{"formula": "YRh2PdGa4", "sg": "R-3m, No. 166", "xc": "PET-MAD-S 1.6 (machine-learned potential)", "bulk modulus B [GPa]": 112}
{"formula": "L12 Ni3Sn", "case": "substitutional Ag on the Ni site, substituted fraction x = 1/24", "xc": "rMS-RPBEl", "remark": "doubtful: it includes the strain energy of another functional's geometry", "substitutional energy [eV]": 0.86}